Task: estimate the r²SCAN result for N at the Σ5 (210)[001] symmetric tilt grain boundary in bcc Mo (one solute atom per 0.89 nm²) (remark: not checked against measurements).
Answer: free-surface segregation energy from an interstitial site in bulk Mo (negative if bound) (solute at its most stable site on either fracture surface) -3.16 eV